Computed values

compound & space group & system & functional & remark & result \\
\hline
the reaction AlI3* → AlI2* + I* on Al/Co-terminated CoAl(110) precovered with 14.3 Al per nm² & - & 0.91 nm² cell & optB88-vdW//rev-vdW-DF2 & the same calculation in rev-vdW-DF2 missed its lab check on clean surfaces' barriers & activation energy from the adsorbed reactant 0.06 eV; apparent activation energy relative to the gas-phase reactant -2.73 eV; ETS(covered) − ETS(clean), both relative to the gas phase 0.54 eV \\
Cu₂LaSi₂ & No. 139 & - & r2SCAN meta-GGA & not checked against measurements & ρ₀λ product along a (constant mean free path approximation) 16.3 ×10⁻¹⁶ Ω m²; c-axis ρ₀λ figure of merit in the constant-mean-free-path approximation 13.5 ×10⁻¹⁶ Ω m²; (ρ₀λ)_avg, average over transport directions, constant mean free path 15.2 ×10⁻¹⁶ Ω m² \\
aqueous cleavage of the Ga-O bond of Ga(OH)2(H2O)-OZn(OH)(H2O)2 (a cluster model of an oxide of In, Ga, Zn or Sn, such as IGZO or ITO) by water & - & 3 further explicit waters, in pure water, hydrolysis & ωB97M-V/SMD//B3LYP-D4 & this method missed its lab check; includes the metal's uptake of water; the metal may hold too few waters; forms with a further bridge, which can be much lower, were left out & ΔG‡ (Ga–O cleavage, 25 °C, vs. separated reactants) 25.8 kJ mol⁻¹ \\
antipolar Pbca polymorph of HfO₂ containing 3.12% yttrium in its cation sublattice and 1.56% hydrogen in its anion sublattice & - & stress-free, one quasi-random Hf31YO63H cell & HSE06 on r2SCAN+rVV10 geometries & not checked against measurements & E_HOMO − E_HOMO(polar Pca2_1 phase), anion-aligned -0.11 eV; lowest unoccupied level relative to that of the polar Pca21 phase, aligned at the anions -0.17 eV \\
amorphous In-Ga oxide (In:Ga = 1:5) & - & O atom (bonded to 3 Ga; 3.66 Å from the defect) at interstitial H (charge -1; as H on metal; nearest metals Ga at 1.6 Å, In at 2.1 Å, Ga at 3.0 Å, Ga at 3.0 Å and Ga at 3.3 Å) & HSE06 on r2SCAN geometries & such values missed their lab check; a learned potential made the glass; usually not the lowest form at this charge; the sign means little, as η is near 1 & NQCC C_Q for ¹⁷O 2.72 MHz \\
amorphous In-Zn oxide (In:Zn = 5:1) & - & O atom (bonded to 3 In; to 4 In without the defect; 3.34 Å from the defect) at an O vacancy (charge 0; the missing O was bonded to 3 In; nearest metals In at 1.8 Å, In at 1.9 Å, In at 2.4 Å, Zn at 3.0 Å and In at 3.8 Å) & HSE06 on r2SCAN geometries & such values missed their lab check; a learned potential made the glass & NQCC C_Q for ¹⁷O 3.80 MHz \\
unsupported 6-cation-layer HfO₂ (100) slab cleaved from the cubic Fm-3m phase & - & with 1 H2O taken up on each face per 25 Å² cell & PBEsol on r2SCAN+rVV10 geometries & not checked against measurements; the film left that phase as it relaxed, and what it became depends on the search; sensitive to the arrangement of H & magnitude of the vacuum-level offset between the two faces 0.00 eV \\
NNb & No. 187 & Gaᵢ & r2SCAN meta-GGA & not checked against measurements & heat of solution of Ga from bulk gallium 9.61 eV \\
clean Si(001)-2×1, with its top two layers of Ge & - & band of the wag of AsH2 bonded to Ge (one mode per cell) at the reacting site after the step AsH3(g) → AsH2* + H* (at the two atoms of one dimer (bare Ge and bare Ge)), 2.4 nm² cell & r2SCAN+rVV10 & not checked against measurements; the product may have lower forms & IR intensity per cell with the field normal to the surface 3.1 km/mol \\
amorphous 3:1:1 indium-gallium-zinc oxide & - & In atom (bonded to 6 O; 3.64 Å from the defect) at an O vacancy holding two H (charge +2; as one H on metal and a hydroxyl; the missing O was bonded to 2 In and 1 Ga; nearest metals Ga at 1.7 Å, In at 2.3 Å, In at 2.9 Å, In at 3.3 Å and Zn at 3.4 Å) & HSE06 on r2SCAN geometries & such values missed their lab check, which had only other elements; a learned potential made the glass; includes a lasting rearrangement of the glass & indium-115 quadrupolar coupling C_Q 87 MHz \\
the reaction CH3OH* → CH2OH* + H* on Rh(111) precovered with 1.3 hfac per nm² & - & 1.57 nm² cell, hfac: hexafluoroacetylacetonate & RPBE//rev-vdW-DF2 & the clean surface's cell may differ in width & ETS(covered) − ETS(clean), both relative to the gas phase -0.25 eV \\
the reaction TaI5* → TaI4* + I* on Al-terminated Al3Ta(110) precovered with 3.6 CH3CH(CH2)CH3 per nm² & - & 1.4 nm² cell & harmonic transition-state theory on r2SCAN+rVV10//rev-vdW-DF2 & the same calculation in rev-vdW-DF2 missed its lab check on clean surfaces' barriers; the layer rearranges into a higher form than its reference, and a lower one may exist; any barrier to entering the layer is left out; may be too fast, as any rise to the separated fragments isn't counted & log10 of the reactive sticking probability at 300 °C, assuming no blocking by the layer -0.2 \\
near-surface diffusion of H away from the bulk in Ni/Si-terminated NiSi(010) & - & axes b < a < c, the most weakly bound atom of an adsorbed layer of 10.4 H atoms/nm² (6 per cell), with the others left on the surface, from its most stable site up to 2.15 Å deep to that on the surface, no tunneling & rev-vdW-DF2 + harmonic transition-state theory & not checked against measurements & lg(k/s⁻¹) at 200 °C 10.6; lg(k/s⁻¹) at 300 °C 11.1; lg(k/s⁻¹) at 400 °C 11.4 \\
a shorted capacitor of wurtzite Al0.86Sc0.14N (0001) between N-ended TaN(111) electrodes & - & 8 cation planes thick, ordered alloy with zigzag chains of the rarer cation, rock-salt TaN strained to fit the film, abrupt single-domain model & LDA on r2SCAN+rVV10 geometries & the same calculation in HSE06 missed its lab check; an electrode reconstructed & n-type SBH (polarization away from the interface) 2.06 eV; electron Schottky barrier height with polarization pointing toward the interface 1.99 eV; hole Schottky barrier height with polarization pointing away from the interface 1.24 eV; p-type SBH (polarization into the interface) 1.32 eV \\
O interstitial near the SiO₂/Si₃N₄ interface & - & 1.5 Å into the amorphous Si3N4 from interface 2, bonded to 3 Si at charge +2, bonded to 2 Si at charge -2 & TASK & one site in one model; shallow levels aren't counted; the defect moves or rebonds away from this site; its depth differs with its charge & lowest-formation-energy charge state with the Fermi level at the valence band edge of amorphous Si₃N₄ 0.00 e; defect charge state with the Fermi level at the conduction band edge of amorphous Si₃N₄ -2 e \\
unsupported monoclinic θ-Al₂O₃(001) film (C2/m, 5 cation layers) & - & indexed on a 11.8 × 2.9 × 5.6 Å cell, bare & r2SCAN+rVV10 & this method missed its lab check & percent change in the distance between cation planes 1 and 2 with respect to the bulk (counting from the side with the higher vacuum level) 1.1 %; percent change in the distance between cation planes 2 and 3 with respect to the bulk (counting from the side with the higher vacuum level) 1.6 %; percent change in the distance between cation planes 3 and 4 with respect to the bulk (counting from the side with the higher vacuum level) -1.2 %; percent change in the distance between cation planes 4 and 5 with respect to the bulk (counting from the side with the higher vacuum level) -0.1 % \\
amorphous 1:4:1 indium-gallium-zinc oxide & - & O atom (bonded to 1 In and 2 Zn; 3.90 Å from the defect) at an O vacancy holding two H (charge 0; as two H on metals; the missing O was bonded to 2 Ga and 1 Zn; nearest metals Ga at 1.8 Å, Ga at 2.4 Å, Zn at 2.6 Å, Ga at 3.0 Å and Ga at 3.6 Å) & HSE06 on r2SCAN geometries & such values missed their lab check; a learned potential made the glass; includes a lasting rearrangement of the glass & NQCC C_Q for ¹⁷O 4.37 MHz \\
reaction Al(N(CH3)2)2F* → Al(N(CH3)2)F* + N(CH3)2* on Al-terminated D023-ZrAl3(110) & - & - & optB88-vdW//rev-vdW-DF2 & this method puts whole depositions too far uphill & ΔE of reaction with adsorbates at infinite separation -0.07 eV \\
MgO & Fm-3m & Hf on Mg's site, charge 0, spin 1, about C2h symmetry, nucleus: O with 5 Mg at 2.02 to 2.18 Å and 1 Hf at 2.22 Å, 2.22 Å from the atom with the most spin, mean of 2 alike & HSE06 hybrid DFT & - & isotropic hyperfine interaction with the oxygen-17 nucleus -9.82 MHz; ¹⁷O dipolar hyperfine coupling T (A∥ = a_iso + 2T) 2.46 MHz; ¹⁷O NQCC 0.47 MHz; asymmetry parameter η 0.31; Voronoi spin population of the atom 0.091 electrons; s-projected spin magnetization within the atom's PAW sphere 0.002 electrons \\
aqueous-phase Si–N bond breaking by H₃PO₄ in silicon nitride modeled by the Si(OH)₃-NHSiH₃ cluster & - & 2 further explicit waters, etchant at 1 mol/L, associative path & ωB97M-V/SMD//B3LYP-D4 & this method missed its lab check & reactant complex (RC) electronic energy relative to infinitely separated reactants -43.5 kJ mol⁻¹; electronic energy ΔE of the first TS (formation of the silicon-oxygen bond) with the isolated reactants as zero -32.7 kJ mol⁻¹; electronic energy ΔE of the addition intermediate referenced to the free reactants -73.5 kJ mol⁻¹; ΔE(TS2, Si–N cleavage) relative to separated reactants -49.7 kJ mol⁻¹; E_elec(PC) rel. to isolated reactants -104.9 kJ mol⁻¹ \\
CH3CHI adsorbed on Ru(0001) precovered with 1.9 (EtCp) per nm² & - & 1.59 nm² cell & rev-vdW-DF2 & - & closest H(ads)–Ru(surf) contact 1.97 Å; closest I(ads)–Ru(surf) contact 2.76 Å; largest C-H bond length inside the adsorbate 1.22 Å; C–C bond length in the adsorbate 1.44 Å; intra-adsorbate C–I bond length 2.17 Å \\
a free-standing (101) film of 8 cation layers cut from polar orthorhombic (Pca21) Hf0.5Zr0.5O2 & - & polar axis c, Hf and Zr in alternate planes, with 1 × (3 O replaced by 2 N) on each face per 37 Å² cell, faces named by its polarization as cut & one-shot HSE06 on r2SCAN+rVV10 orbitals and geometries & not checked against measurements; the film left that phase as it relaxed, and what it became depends on the search & excess energy normalised to surface area, averaged over both sides, taking the crystal and free NH₃ and H₂O at 0 K as zero 3.345 J/m2; energy with respect to the bulk monoclinic (P21/c) phase and isolated NH₃ and H₂O molecules at 0 K 1026.6 meV per cation \\
α-quartz GeO2 & P3121 & Al on Ge's site next to Si on Ge's site, charge -1, atom: O with 1 Si at 1.59 Å and 1 Al at 1.74 Å, 1.6 Å from the defect & HSE06 ΔSCF on r2SCAN geometries & such values missed their lab check & EB(O 1s) − EB(O 1s, perfect crystal) -1.69 eV \\
wurtzite OZn & - & Bi_Zn, net spin 1 μB at charge +2 and 0 μB at charge +1 & r2SCAN meta-GGA & one charge would lose its carrier to a band; such values missed their lab check & effective harmonic phonon energy of the q = +2 potential energy curve in the +2/+1 configuration coordinate diagram 32 meV; Franck–Condon shift dFC in charge state +1, from the geometry of charge state +2 0.55 eV; electron–phonon coupling strength (Huang–Rhys factor) in charge state +1, from the geometry of charge state +2 13; effective harmonic phonon energy of the q = +1 potential energy curve in the +2/+1 configuration coordinate diagram 35 meV; emission FWHM at 0 K for electron capture in charge state +2 0.39 eV \\
Ir(111) slab with a p(2×2) array of O adatoms in threefold fcc positions (¼ monolayer) & - & surface Ir atom (bonded to 9 Ir, and to Si of the adsorbate; 1.2 Å below the adsorbate-free surface's top heavy atom) beside reacted SiH3(NEt2) (split into C4H11NSi (on Ir and O), OH (with O from the slab, with no bond to the surface) and H (on Ir)), coverage 0.98 per nm² & r2SCAN+rVV10 & other products may be lower & min. Ir-Ir bond distance 2.66 Å; max. Ir-Ir bond distance 2.75 Å; Ir(surface)-Si(adsorbate) bond distance 2.32 Å \\
SnSiSeTe monolayer of the SnS structure type whose top side carries Si and Se and whose bottom side carries Sn and Te & - & relaxed from a polar start & r2SCAN+rVV10 & not checked against measurements; another form is lower than the polar one & unit-cell length along the armchair direction 5.071 Å; lattice constant along the zigzag (ZZ) axis 3.936 Å; thickness between the outermost atomic planes 2.78 Å; off-center displacement of the metal ions along the armchair axis 0.675 Å; voltage of the top-side vacuum with respect to the bottom-side vacuum -0.761 V \\
bare Mo(110) surface & - & O atom (bonded to C; one of 2 alike) of intact adsorbed dicobalt hexacarbonyl tert-butylacetylene, coverage 0.65 per nm² & r2SCAN ΔSCF on r2SCAN+rVV10 geometries & not checked against measurements; partly dissociated, with a bond stretched by over 18% & initial-state part of the O 1s shift (relative to O bonded to C in gaseous CCTBA, after adding the adsorbate-free surface's work function) -0.21 eV \\
wurtzite GaN & - & Naᵢ, charge +1, no free-carrier scattering, 1e20 defects/cm³, averaged over directions & PBEsol (partly with r2SCAN force constants) + T-matrix and Boltzmann transport & the same calculation in r2SCAN missed its lab check on dopants that give free carriers; the defect's scattering is probably a little low & κ_lat at room temperature with boundary scattering (L = 20 nm) 15.1 W/(m K); κ_lat at room temperature with boundary scattering (L = 100 nm) 32.9 W/(m K); κ_lat at room temperature with boundary scattering (L = 1000 nm) 70.5 W/(m K) \\
gallium zinc oxide (amorphous, 5 Ga per 1 Zn) & - & O atom (bonded to 3 Ga at 1.82 to 2.06 Å), defect-free, quenched sample 3 & r2SCAN with semicore states & such values missed their lab check; a learned potential made the glass & NQCC C_Q for ¹⁷O 5.58 MHz \\
F-modified Al(111) (14.5 F nm⁻² added to the bare surface) & - & recoil ejection of F from the surface, kick along the outward normal to the F atom, which has 1 F-Al bond to the surface and is outermost, 0.83 nm² cell at 0 K, one trajectory after a recoil of 8.851 eV & r2SCAN molecular dynamics & - & outward normal displacement of F at t = 5.89 fs 0.54 Å; outward normal displacement of F at t = 12.73 fs 1.07 Å; outward normal displacement of F at t = 19.51 fs 1.50 Å; outward normal displacement of F at t = 29.21 fs 2.03 Å; outward normal displacement of F at t = 40.44 fs 2.55 Å; outward normal displacement of F at t = 52.71 fs 3.06 Å \\
hydroxylated α-cristobalite SiO₂(101) (single silanols, 4.9 OH/nm²) & - & reaction Si-O-H* + GaMe3 → Si-O-GaMe2* + CH4 (next cycle's ligand exchange; following O-H* + SiCl4 → O-SiCl3* + HCl and then O-SiCl3* + H2O → O-SiCl2(OH)* + HCl and then O-SiCl2(OH)* + H2O → O-SiCl(OH)2* + HCl and then O-SiCl(OH)2* + H2O → O-Si(OH)3* + HCl; the grafted Si is bonded to one O of the surface), 1.63 nm² cell & rev-vdW-DF2//r2SCAN+rVV10 & r2SCAN+rVV10 missed its lab check on barriers & energy barrier relative to the adsorbed reactants 0.70 eV; ΔE‡ relative to separated reactants 0.00 eV; backward activation energy from the adsorbed product complex 1.49 eV; maximum rise in energy from any state to a later one on the full reaction and desorption profile 0.70 eV \\
gaseous CH2FCF3 & - & name: 1,1,1,2-tetrafluoroethane & binary-encounter-Bethe (BEB) theory on G0W0 levels//ωB97X-D3(BJ) & not checked against measurements & total electron impact ionisation cross-section at 15 eV 0.0676 Å²; total electron impact ionisation cross-section at 20 eV 0.957 Å²; total electron impact ionisation cross-section at 30 eV 3.51 Å²; total electron impact ionisation cross-section at 50 eV 6.48 Å²; total electron impact ionisation cross-section at 70 eV 7.76 Å²; total electron impact ionisation cross-section at 100 eV 8.37 Å² \\